{"formula": "B1 MgO", "case": "point defect N(O), charge +1, 2 unpaired electrons, no free-carrier scattering, 1e20 defects/cm³", "xc": "HSE06 (partly with r²SCAN force constants) + T-matrix and Boltzmann transport", "remark": "the same calculation in r2SCAN missed its lab check on dopants that give free carriers; the defect's scattering is probably a little low; leaves out scattering by the defect's spin or reorientation", "phonon thermal conductivity at 300 K with defect-induced force-constant changes but no mass difference [W m⁻¹ K⁻¹]": 41.7}